DFT results

We ran SevenNet-0 (machine-learned potential) on the As_Bi defect in Sr2HgPBi (P-1, #2) (1 out of 6) and found that its substitution energy is -0.4 eV.